DFT results

formula  space group  system  functional  remark  result
orthorhombic CrOCl  Pmmn, orthorhombic  2D sheet, layer count 1  DFT-r2SCAN  -  net spin moment 1.00 μB/atom
TiGeSi  F222  -  DFT-PBE  -  V/N 15.1 Å3/atom
CaCdBr4  -  sheet  DFT-HSE06  -  calculated E_g 4.58 eV
trigonal Zr3CN2  P-3m1, trigonal  (10-10) surface, 8.5 Å thin film  DFT-PBEsol  -  surface formation energy 2.94 J/m^2
CdSbS2Br  C2/m  neutral Sb vacancy, 30-atom cell  DFT (LDA)  doubtful: the moment doesn't fit the electron count, so bands are partly filled on this k-mesh  total spin moment per cell 0.646 Bohr magnetons; largest local magnetic moment (spin contribution) 0.064 Bohr magnetons
rhombohedral ordered Ga0.5Al0.5P  R3m, rhombohedral  (11-20) surface, 3.9 Å thin film  PET-OMat-S+D3(BJ) (machine-learned potential)  -  surface formation energy 0.91 J/m^2
MoReS4  -  neutral S-site vacancy (next to 2 Mo and 1 Re) in a sheet, 36-site supercell  DFT-PBEsol  -  thickness d from the bottommost to the topmost atom 3.316 Å; average outward movement of the atoms coordinating the defect site 0.096 Å; maximum host-atom displacement Δr_max 0.278 Å
orthorhombic BeZn2S2Se  Imm2, orthorhombic  (0 1 0) surface, 16.7 Å thin film  PBE0@PBE  -  VBM depth below vacuum 6.90 eV
trigonal CdHg2STe2  P3m1, trigonal  -  Stillinger-Weber (force field)  -  C44 17.38 GPa; Poisson's ratio from the Hill-averaged bulk and shear moduli 0.324; isotropic aggregate V_P 3.151 km s⁻¹; transverse sound velocity v_t of the polycrystalline aggregate 1.608 km s⁻¹; elastic Debye temperature θ_D 171.6 K
trigonal SnSi2Ge3  P3m1, trigonal  (11-20) surface, hydrogen-terminated film, 6.0 Å thick  DFT (LDA)  -  EA 3.41 eV
orthorhombic TaNb2AlCN3  Pmm2, orthorhombic  -  DFT-r2SCAN  doubtful: the cell and its end members may not have kept one structure  energy of mixing ΔE_mix (reference states: Nb3AlCN3 and Ta3AlCN3, both in space group Pmm2) 10.93 meV atom⁻¹
trigonal GaAl2N3  P3m1, trigonal  -  DFT-PBEsol  -  lattice parameter a 3.124 Å; lattice parameter c 7.650 Å